At the DFT-HSE06 level, tetragonal RbCuTe [P4/nmm, #129] shows a computed least direct gap of 1.58 eV and a computed band gap with spin-orbit coupling of 1.33 eV. According to DFT-HSE06, orthorhombic CoAsS [Pmn21, #31] has a computed least direct gap of 1.78 eV and a computed band gap with spin-orbit coupling of 0.78 eV. As measured, CoAsS (cobaltite, Pca21) has a band gap of 0.5 eV. At the HSEsol level, tetragonal LiAlTe2 [I-42d, #122] shows a computed least direct gap of 2.96 eV, a density of 4.11 g/cm³ and an energy above competing phases of -55 meV/atom. According to DFT-HSE06, tetragonal LiOH [P4/nmm, #129] has a computed least direct gap of 6.15 eV.